DFT results

r²SCAN gives RhPdPtCu (P4mm) a Rh 4d contribution to N(EF) in states per eV per Rh atom of 1.01, a Pd 4d contribution to N(EF) in states per eV per Pd atom of 0.46, a Pt 5d contribution to N(EF) in states per eV per Pt atom of 0.46 and a Cu 3d contribution to N(EF) in states per eV per Cu atom of 0.20.

r²SCAN gives La₂YMg₅ (I4/mmm) a La 5d contribution to N(EF) in states per eV per La atom of 1.36, a La 4f contribution to N(EF) in states per eV per La atom of 0.14 and an Y 4d contribution to N(EF) in states per eV per Y atom of 1.57.

r²SCAN gives Zr₂Fe₂In (Cmmm) a Zr 4d contribution to N(EF) in states per eV per Zr atom of 0.69, a Fe 3d contribution to N(EF) in states per eV per Fe atom of 0.50, an In 5s contribution to N(EF) in states per eV per In atom of 0.026 and an In 5p contribution to N(EF) in states per eV per In atom of 0.23.

r2SCAN+rVV10 predicts that La₄GaTe₂Se (P2/m) has a La 5d contribution to N(EF) in states per eV per La atom of 0.63, a La 4f contribution to N(EF) in states per eV per La atom of 0.11, a Ga 4s contribution to N(EF) in states per eV per Ga atom of 0.002, a Ga 4p contribution to N(EF) in states per eV per Ga atom of 0.59, a Te 5s contribution to N(EF) in states per eV per Te atom of 0.003 and a Te 5p contribution to N(EF) in states per eV per Te atom of 0.094.

r2SCAN+rVV10 predicts that Sr₃Ca₂YTe₆ (C2/m) has a Sr 4d contribution to N(EF) in states per eV per Sr atom of 0.28, a Ca 3d contribution to N(EF) in states per eV per Ca atom of 0.18, an Y 4d contribution to N(EF) in states per eV per Y atom of 1.17, a Te 5s contribution to N(EF) in states per eV per Te atom of 0.001 and a Te 5p contribution to N(EF) in states per eV per Te atom of 0.030.

r²SCAN predicts that PtZnSi (Pnma) has a Pt 5d contribution to N(EF) in states per eV per Pt atom of 0.22, a Zn 3d contribution to N(EF) in states per eV per Zn atom of 0.009 and a Si 3p contribution to N(EF) in states per eV per Si atom of 0.40.

r²SCAN predicts that Hf2VFe3 (R-3m) has a Hf 5d contribution to N(EF) in states per eV per Hf atom of 0.61, a V 3d contribution to N(EF) in states per eV per V atom of 0.79 and a Fe 3d contribution to N(EF) in states per eV per Fe atom of 0.50.

r²SCAN gives SrRh₆SiBi₃ (P6̄m2) a Sr 4d contribution to N(EF) in states per eV per Sr atom of 0.14, a Rh 4d contribution to N(EF) in states per eV per Rh atom of 0.43, a Si 3p contribution to N(EF) in states per eV per Si atom of 0.13, a Bi 6s contribution to N(EF) in states per eV per Bi atom of 0.030 and a Bi 6p contribution to N(EF) in states per eV per Bi atom of 0.21.

r²SCAN gives Y₃Ir₇Ga₂ (R3̄m) an Y 4d contribution to N(EF) in states per eV per Y atom of 0.44, an Ir 5d contribution to N(EF) in states per eV per Ir atom of 0.61, a Ga 4s contribution to N(EF) in states per eV per Ga atom of 0.041 and a Ga 4p contribution to N(EF) in states per eV per Ga atom of 0.24.

r²SCAN gives Ca₂GeN₂ (P4₂/mbc) a Ca 3d contribution to N(EF) in states per eV per Ca atom of 0.022, a Ge 4s contribution to N(EF) in states per eV per Ge atom of 0.024, a Ge 4p contribution to N(EF) in states per eV per Ge atom of 0.078 and a N 2p contribution to N(EF) in states per eV per N atom of 0.056.

r²SCAN gives BaGaSn (P-6m2) a Ba 5d contribution to N(EF) in states per eV per Ba atom of 0.65, a Ga 4s contribution to N(EF) in states per eV per Ga atom of 0.058, a Ga 4p contribution to N(EF) in states per eV per Ga atom of 0.34, a Sn 5s contribution to N(EF) in states per eV per Sn atom of 0.040 and a Sn 5p contribution to N(EF) in states per eV per Sn atom of 0.20.

r²SCAN gives Au₈Ge₃Bi₃ (C2/m) an Au 5d contribution to N(EF) in states per eV per Au atom of 0.11, a Ge 4s contribution to N(EF) in states per eV per Ge atom of 0.086, a Ge 4p contribution to N(EF) in states per eV per Ge atom of 0.48, a Bi 6s contribution to N(EF) in states per eV per Bi atom of 0.023 and a Bi 6p contribution to N(EF) in states per eV per Bi atom of 0.67.